Calculated properties

r2SCAN with HSE06 band edges gives Ge on Ga's site in RuGa3 [P42/mnm] (site 8j at 0.35 0.35 0.27) (remark: further charges may be stable) an ε(0/+) − Ev of 0.79 eV and an Ec − ε(0/+) of 0.01 eV. DFT-HSE06 predicts that the (111) surface plane of Cu3GaAl2Se6 [C2] (3 Se termination above Ga2Al, 3 Se and 3 Al, from the bulk band edges) has an electron affinity (EA) of 3.94 eV. r2SCAN with HSE06 band edges predicts that interstitial H in Sc2Mo3O12 [Pbcn] has a 300 K emission peak width (FWHM) for capture of a VBM hole by the 0 charge state of 0.80 eV. DFT-r2SCAN gives the (011) surface of WMo2Al [Ama2] (ending in Mo2Al over W) a work function Φ of 4.65 eV. DFT-r2SCAN predicts that a neutral missing gallium atom in CuGa2O(SeO3)3 [Pmna] (Wyckoff position 4h (0, 0.51, 0.12), in the Ga-rich limit) has an energy of formation of 6.98 eV. DFT-r2SCAN gives the (10-1) surface plane of Sc6SeS5 [C2/m] (Sc6SeS5 termination above Sc6SeS5) a surface energy γ of 0.61 J/m2. DFT-r2SCAN gives sodium hopping between interstitial positions in SiO2 (α-quartz, q=+1) (remark: this method missed its lab check) a migration energy Em parallel to [0 0 1] of 0.12 eV. r2SCAN with HSE06 band edges gives Si on As's site in AgZnAsO4 [I-4] (remark: further charges may be stable) an ε(-/0) − Ev of 1.43 eV and an Ec − ε(-/0) of 1.37 eV. DD-RSH-CAM gives a carbon-on-oxygen substitution in B-type Sc2O3 (on the 2a site, fractional coordinates 0, 0, 0) (remark: further charges may be stable) an ε(2-/-) − Ev of 3.86 eV and an Ec − ε(2-/-) of 2.57 eV. r2SCAN with HSE06 band edges predicts that a missing silver atom in Ag2HgGeS4 [I-42m] (remark: further charges may be stable) has an ε(-/+) − Ev of 0.10 eV and an Ec − ε(-/+) of 1.12 eV. r2SCAN+rVV10 gives a neutral Se vacancy in TlGdSe2 [R-3m] (Se-rich) an unrelaxed E_form of 4.59 eV and a change in net magnetisation of 0.0 Bohr magnetons. DFT-r2SCAN predicts that the (10-12) surface plane of NdCuSi [P63/mmc] (CuSi termination above 2 Nd) has a surface energy γ of 1.22 J/m2. r2SCAN+rVV10 with HSE06 band edges predicts that interstitial hydrogen in NaSmSe2 [R-3m] (in the growth environment that most promotes this defect) has an E_form (EF at midgap) of 1.85 eV. DFT-HSE06 gives magnesium hopping between interstitial positions in HfO2 (polar orthorhombic, q=+2) (remark: this method missed its lab check) a migration energy Em parallel to [0 0 1] of 2.41 eV. r2SCAN+rVV10 with HSE06 band edges gives a europium-on-bismuth substitution in Ba2BiInS5 [Cmc21] a zero-phonon line for hole capture in charge state -1 of 1.23 eV, a relaxation energy E_rel (hole capture, initial charge -1) of 0.30 eV, an average vibrational quantum for hole capture by a center of charge -1 of 26 meV, a lower limit on the Huang–Rhys factor for hole capture by a center of charge -1 of 11.6, a crossing-point barrier for nonradiative multiphonon hole capture by the center in charge state -1 of 0.71 eV and an emission maximum assuming radiative hole capture by a center of charge -1 of 0.93 eV. r2SCAN with HSE06 band edges predicts that an arsenic-on-silicon substitution in moissanite-6H (SiC) (2b site at fractional coordinates 1/3, 2/3, 0.83, optimal growth conditions for forming this defect) (remark: further charges may be stable) has an E_f(q = +1, EF = E_VBM) of 0.10 eV and an E_f(q = 0, EF = E_VBM) of 2.94 eV.